Simulation summary

## MgB2O4 (Pbcn)
HSE06 results
min[E_CB2(k) − E_CB1(k)] for k near the CBM (HSE06, up to 5 eV): 0.89 eV

## InGa2N3 (Cm)
HSE06 results
min[E_CB2(k) − E_CB1(k)] for k near the CBM (HSE06, up to 5 eV): 2.48 eV

## CdIn2GeN4 (I-42m)
HSE06 results
min[E_CB2(k) − E_CB1(k)] for k near the CBM (HSE06, up to 5 eV): 2.85 eV

## ordered ZnTe0.125Se0.875 (P-4m2), carriers: electrons
HSE06 results
min[E_CB2(k) − E_CB1(k)] for k near the CBM (HSE06, up to 5 eV): 1.29 eV